First-principles data

[r2SCAN+rVV10] amorphous carbon-doped silicon oxide (SiCOH) with a methyl/Si molar ratio of one third (represented by Si30C10O55H30), reaction Si-CH3 + H2S → Si-SH + CH4 of one molecule with one Si-CH3 bond, at one 1.84 Å bond picked for a low product, with the attacked Si bonded to 3 O and 1 C, and the leaving C to 3 H and 1 Si at angles of 110°, 111° and 112° to the bond, at the transition state (remark: the glass is a bond-switching model): net charge on the attacked Si by Bader partitioning = 3.15 e, partial charge (Bader) on the leaving C = -0.60 e, net atomic charge of the molecule's S from Bader analysis = -0.46 e, net Bader charge on the transferring H = 0.18 e
[DFT-r2SCAN] amorphous In-Ga-Zn oxide (In:Ga:Zn = 2:1:3), O atom (bonded to 1 In, 1 Ga and 2 Zn; 2.76 Å from the defect) at an O vacancy (charge 0; the missing O was bonded to 2 In and 1 Zn; nearest metals Zn at 1.3 Å, In at 2.1 Å, In at 2.2 Å, Ga at 2.9 Å and Ga at 3.0 Å) (remark: such values missed their lab check; a learned potential made the glass; the sign means little, as η is near 1): electric quadrupole coupling constant C_Q of the O-17 nucleus = 4.28 MHz, EFG tensor asymmetry = 0.91
[DFT-r2SCAN] a-GaZnO (Ga:Zn = 1:1), Zn atom (bonded to 4 O; 3.62 Å from the defect) at an O vacancy holding one H (charge +1; as H on metal; the missing O was bonded to 2 Ga and 1 Zn; nearest metals Zn at 1.9 Å, Ga at 2.0 Å, Ga at 3.1 Å, Zn at 3.3 Å and Zn at 3.5 Å) (remark: such values missed their lab check; a learned potential made the glass): QCC C_Q for Zn-67 = -14.5 MHz, EFG tensor asymmetry = 0.89
[RPBE//rev-vdW-DF2] reaction Mo((CH3)3CN)2Cl2* → Mo(CH3C(CH2)(CH3)N)((CH3)3CN)Cl2* + H* on Mo(110) precovered with 9.1 CO per nm², surface cell area 1.75 nm² (remark: the surface itself rearranges; the layer rearranges into a higher form than its reference, and a lower one may exist; it may split as it lands; a ligand has nearly left the adsorbed molecule; the reactant is unbound in this method, so this means little): Ea from the adsorbed reactant = 0.99 eV